Computed values

ordered Mg₀.₂₅Cd₁.₇₅Si in P4̄3m, no. 215 by PET-OMAD-S (machine-learned potential) → bulk modulus 63 GPa
Ca₄RuO₆ in R3̄c, no. 167 by SevenNet-l3i5 (machine-learned potential) → bulk modulus 108 GPa
CsRbS2 in Imm2 by MACE-MPA-0 (machine-learned potential) → bulk modulus 15 GPa
Sc₃AgAl₃Ge₂ in P6̄2m, no. 189 by PET-OMat-S (machine-learned potential) → bulk modulus 89 GPa
Mg4In2AsPN8 in Pm by DFT-PBEsol → bulk modulus 145 GPa
Mg4Se3S in R3m by PET-MAD-S 1.6 (machine-learned potential) → bulk modulus 36 GPa
Mg2Al3GaS4Se4 in P1 by PET-OMAD-S (machine-learned potential) → bulk modulus 38 GPa
BaBi₂ in I4₁/amd, no. 141 by hybrid DFT (HSE06) → bulk modulus 39 GPa
MgLaZn in P6̄2m, no. 189 by DFT-PBEsol → bulk modulus 48 GPa
Ni₂CuAl in Pmmm, no. 47 by optPBE-vdW → bulk modulus 157 GPa
HfTiN₂Se in C2/m, no. 12 by PET-OMat-S (machine-learned potential) → bulk modulus 138 GPa
ScMnRuSi2 in I-4m2 by DFT-PBEsol → bulk modulus 163 GPa
In4PAsSb2 in Amm2 by PET-OMAD-S (machine-learned potential) → bulk modulus 48 GPa
Zr₂Ru₃NiSi₃ in Amm2, no. 38 by DFT-PBEsol → bulk modulus 210 GPa
LaPtAu₃ in Imm2, no. 44 by hybrid DFT (HSE06) → bulk modulus 111 GPa
Ni₄In₂Sn₅Bi in P4̄2m, no. 111 by DFT-PBEsol → bulk modulus 91 GPa
NaAg₂PS₄ in I4̄2m, no. 121 by DFT (r2SCAN) → bulk modulus 45 GPa
Zr₂BTe in P6₃/mmc, no. 194 by DFT-PBEsol → bulk modulus 128 GPa
TaCo6Al5 in Cmmm by MACE-MPA-0 (machine-learned potential) → bulk modulus 204 GPa
TaPd₅Zn₄ in P4/mmm, no. 123 by DFT-PBEsol → bulk modulus 178 GPa
RbCuH₂ in Fd3̄m, no. 227 by hybrid DFT (HSE06) → bulk modulus 38 GPa
Cu₃AuIn₈ in P422, no. 89 by DFT-PBEsol → bulk modulus 78 GPa
Mg₂Y₂AgAu₃ in I4mm, no. 107 by DFT-PBEsol → bulk modulus 82 GPa
TiTaNiAu in P4mm by PET-OMat-S (machine-learned potential) → bulk modulus 169 GPa